Computed values

With HSE06 on r2SCAN geometries, we obtain for Si-site Pb impurity at the 30-degree Shockley partial dislocation in Si (Fd3̄m, no. 227) (Burgers vector 1/6⟨112⟩, line along ⟨110⟩, glide plane (111), core structure: glide set, with its core atoms paired along the line, one defect per 15.4 Å of line) (remark: not checked against measurements) a most stable charge state at the dislocation core with the Fermi level at mid-gap of 0.00 e and a stable q (bulk site, E_F − E_V = E_g/2) of 0.00 e.